Calculated properties

With r²SCAN+rVV10, we obtain for BiInS$_{3}$ (Pnma, no. 62) a Bi 6s orbital occupancy per atom of 1.9, a centre of gravity of the occupied Bi 6s states with respect to the top of the valence band of -9.82 eV, a Bi 6p orbital occupancy per atom of 2.2, an In 5s orbital occupancy per atom of 0.9, a centre of gravity of the occupied In 5s states with respect to the top of the valence band of -5.75 eV and an In 5p orbital occupancy per atom of 1.6.
With r²SCAN, we obtain for neptunium-237 Mössbauer spectra of NpHfN$_{2}$Te (P2$_{1}$/m, no. 11) a Np Mössbauer shift δ (w.r.t. NpAl$_{2}$) of -9 mm/s.